{"formula": "monoclinic HfO2", "sg": "P21/c", "case": "Zr on Hf's site next to a vacancy of O, on the O site with 3 Hf neighbours at a mean 2.08 Å, net spin 0 μB at charge +2 and 1 μB at charge +1", "xc": "HISS + one-dimensional multiphonon theory with HSE06 coupling", "remark": "from an extrapolated curve; other routes probably dominate; such values missed their lab check badly, and real capture can be far faster", "direct multiphonon-emission cross section for conduction-band electron capture at 300 K, q = +2 [cm²]": 6.4e-18}